Q: What does r²SCAN give for cubic GaAs (F4̄3m, No. 216) (under (110)[11̄0] shear, all other stress components relaxed)?
A: The d_min(Ga–As) at peak stress (neighbor pairs of the unstrained lattice) is 2.49 Å and the largest separation of initially neighbouring gallium and arsenic atoms at the highest stress reached is 2.52 Å.